When intermetallic BaSrIrMg (space group R3m, rhombohedral) (under biaxial strain of -1.2% in the (0001) plane) is calculated with OFR2 (remark: doubtful), the Fermi-surface average of vF is 3.218 10⁵ m/s.
When intermetallic Ru2CuAl (space group P4/mmm, tetragonal) is calculated with HSE06 (remark: doubtful), the Fermi-surface average of vF is 6.540 10⁵ m/s.
We ran optB88-vdW on the barium strontium rhodium germanide BaSrRhGe (space group R3m, rhombohedral) ((0001) biaxial strain, ε∥ = -3%, ε⊥ = 0) (remark: doubtful) and found that its Fermi-surface average of vF is 2.535 10⁵ m/s.
We ran OFR2 on intermetallic TaW2Cu (space group Fm-3m, cubic) and found that its Fermi-surface average of vF is 2.432 10⁵ m/s.
When Nb2C (niobium hemicarbide) (space group P-3m1, trigonal) is calculated with HSE06 (remark: doubtful), the Fermi-surface average of vF is 3.600 10⁵ m/s.
When MgZnIn2 (space group R-3m) (on the lattice of AgZnIn2) is calculated with LDA (remark: doubtful), the Fermi-surface average of vF is 11.54 10⁵ m/s.
When L12 Ni3Sn (space group Pm-3m) (+2.4% uniaxial strain along [001]) is calculated with PBEsol, the Fermi-surface average of vF is 1.526 10⁵ m/s, the strain energy Es is 3.736 meV/atom and the σ_uniaxial (tensile > 0) is 4.247 GPa.
We ran HSE06 on RuSi (space group Fm-3m) (remark: doubtful) and found that its Fermi-surface average of vF is 4.335 10⁵ m/s.